formula; space group; system; method; remark; substitutional energy [eV]
CdAlAsSe; R3m; Ga substituting for Al, 1 in 7; DFT-LDA; doubtful: it includes the strain energy of another functional's geometry; 0.4
NiAs-type MgTe; P63/mmc; V substituting for Mg, 1 in 36; hybrid DFT (HSE06); -; 0.0
Nb5C4N; R-3m, #166; Se at the N position, 1 in 4; DFT (PBEsol); doubtful: two programs disagree under PBEsol; 3.2
reidite (ZrSiO4); I41/a; Fe substituting for Si, 1 in 8; DFT (PBEsol); -; 5.6
BaAg2Sb2; Cmme, #67; Sr at the Ba position, 1 in 6; hybrid DFT (HSE06); -; 0.4
La3PbC; R-3m, #166; In at the Pb position, 1 in 7; DFT (PBEsol); -; 0.5
Ag8Sn; I4/mmm, #139; Cu at the Ag position (next to 10 Ag and 2 Sn), 1 in 24; hybrid DFT (HSE06); -; 0.2
In2HgTe2; P-1, #2; Cd at the In position (next to 2 Hg and 4 Te), 1 in 12; DFT (r2SCAN); -; 0.0
Mg2PdGa8; Cmmm, #65; Pb at the Ga position (site 1 of 3), 1 in 24; DFT (PBEsol); -; 0.4
Ca4IrO6; R-3c, #167; F at the O position, 1 in 24; SevenNet-l3i5+D3(BJ) (machine-learned potential); -; -1.1
tetragonal SrHfO3; I4/mcm; C substituting for O (6-fold site), 1 in 18; DFT (PBEsol); -; 9.2
V4MnAl; P4/mmm; Ti substituting for V (next to 4 Al, 1 Mn and 9 V), 1 in 16; DFT (r2SCAN); -; -0.2
A15 Nb3Au; -; Ga at the Au position, 1 in 8; r2SCAN+SOC; doubtful: it includes the strain energy of another functional's geometry; -0.6
α-NiMoO4; C2/m; Co substituting for Mo (site 2 of 2), 1 in 4; vdW-DF-cx; doubtful: it includes the strain energy of another functional's geometry; 6.1
Cd4Se3Te; Pm, #6; Cl at the Se position (site 3 of 3), 1 in 12; r2SCAN+D3(BJ)-ATM; doubtful: it includes the strain energy of another functional's geometry; 0.5
6H-BaRuO3; P63/mmc, #194; Sr at the Ba position (site 1 of 2), 1 in 6; DFT (r2SCAN); -; 0.1
BaMnFeP2; I-4m2, #119; S at the P position, 1 in 10; DFT (PBEsol); -; -0.5
InGa6As7; Imm2, #44; Si at the As position (site 4 of 4), 1 in 14; MACE-MPA-0 (machine-learned potential); -; 1.0
YB6; Pm-3m, #221; F at the B position, 1 in 24; hybrid DFT (HSE06); doubtful; 0.0
SiBi4Se7; P-3m1, #164; Te at the Bi position (site 1 of 2), 1 in 12; r2SCAN+rVV10; -; 1.8
ScFe12; I4/mmm, #139; Ru at the Fe position (site 3 of 3), 1 in 24; DFT (PBEsol); -; 0.2
Ca2LaRuO6; Pc, #7; Na at the Ca position (6-fold site), 1 in 8; hybrid DFT (HSE06); not the ground state; 4.3
matlockite-type GdOCl; -; S at the Cl position, 1 in 8; hybrid DFT (HSE06); -; 3.0
PtTiNb2S8; P3m1, #156; W at the Nb position (site 2 of 2), 1 in 8; vdW-DF; doubtful: it includes the strain energy of another functional's geometry; 1.8